Task: estimate the SCAN result for AlB$_3$N$_2$As$_2$ in P3m1, trigonal (remark: doubtful: it includes the strain energy of another functional's geometry).
Answer: E$_{form}$ 0.2 eV per atom

Task: estimate the DFT-LDA result for CoMoSi$_4$ in R$\bar{3}$m, rhombohedral (remark: doubtful: it includes the strain energy of another functional's geometry).
Answer: E$_{form}$ -0.3 eV per atom

Q: What does GGA-PBEsol give for Nb2O5 in I4/mmm?
A: The E$_{form}$ is -2.6 eV per atom.
In the lab, Nb2O5 (phase not stated) shows a formation enthalpy of -454 kcal/mol (298 K).

Q: What does GGA-PBEsol give for PdFeB$_2$ in Amm2, orthorhombic (remark: doubtful: it includes the strain energy of another functional's geometry)?
A: The E$_{form}$ is -0.2 eV per atom.

Q: What does GGA-PBE give for TaOs2Al in Fm-3m?
A: The E$_{form}$ is -0.5 eV per atom.

Q: What does MACE-MPA-0 (machine-learned potential) give for HfAl$_2$PbO$_6$ in P4/mmm, tetragonal?
A: The E$_{form}$ is -2.6 eV per atom.

Task: estimate the r²SCAN result for InGaScAlS6 in R3 (remark: doubtful: it includes the strain energy of another functional's geometry).
Answer: E$_{form}$ -1.2 eV per atom

Q: What does PET-OMat-S (machine-learned potential) give for Ni$_4$PtCoMn$_2$ in Pmm2, orthorhombic?
A: The E$_{form}$ is -0.1 eV per atom.

Task: estimate the GGA-PBE result for HgCdAsF in R3m, rhombohedral.
Answer: E$_{form}$ -0.6 eV per atom

Q: What does GGA-PBEsol give for HfTlCsF$_6$ in P3m1, trigonal?
A: The E$_{form}$ is -3.2 eV per atom.

Task: estimate the GGA-PBE result for In$_5$AsSb$_4$ in R3m, rhombohedral.
Answer: E$_{form}$ -0.1 eV per atom

Q: What does PBE+D3(BJ) give for PtSSe in P63mc?
A: The E$_{form}$ is 0.1 eV per atom.

Q: What does SevenNet-0 (machine-learned potential) give for Al$_4$NiCoRu$_2$ in R$\bar{3}$m, rhombohedral?
A: The E$_{form}$ is -0.7 eV per atom.

Q: What does WC give for Ga2AlAsSb2 in P3m1?
A: The E$_{form}$ is -0.2 eV per atom.

Q: What does r²SCAN give for Zn$_3$MgO$_4$ in Imm2, orthorhombic (remark: doubtful: it includes the strain energy of another functional's geometry)?
A: The E$_{form}$ is -1.9 eV per atom.

Task: estimate the GGA-PBE result for ZnSiSb2 in R3m.
Answer: E$_{form}$ 0.1 eV per atom

Task: estimate the GGA-PBE result for CuPdV$_2$Sc$_2$ in P4/mmm, tetragonal (remark: doubtful: it includes the strain energy of another functional's geometry).
Answer: E$_{form}$ 0.0 eV per atom

Task: estimate the GGA-PBE result for NiRuPt$_2$Si$_4$ in Pm, monoclinic.
Answer: E$_{form}$ -0.6 eV per atom

Q: What does SevenNet-l3i5 (machine-learned potential) give for CSi$_5$ in Cmc2$_1$, orthorhombic?
A: The E$_{form}$ is 0.3 eV per atom.

Q: What does GGA-PBE give for a freestanding sheet of BiSb$_3$Se$_6$?
A: The E$_{form}$ is -0.3 eV per atom.

Task: estimate the DFT-LDA result for theta-Ni2Si in P63/mmc.
Answer: E$_{form}$ -0.6 eV per atom
In experiments on Ni2Si (δ, orthorhombic, Pnma), the formation enthalpy is -33.6 kcal/mol.

Q: What does SCAN give for TiO2 in P42/nmc?
A: The E$_{form}$ is -3.3 eV per atom.
Measurements on TiO2 (phase not stated) find a formation enthalpy of -218 kcal/mol (291 K, crystalline).

Task: estimate the DFT-LDA result for SnPb$_2$S$_2$Se in Imm2, orthorhombic (remark: doubtful: it includes the strain energy of another functional's geometry).
Answer: E$_{form}$ -0.5 eV per atom

Task: estimate the r²SCAN result for SnPbSeTe in R3m, rhombohedral (remark: doubtful: it includes the strain energy of another functional's geometry).
Answer: E$_{form}$ -0.4 eV per atom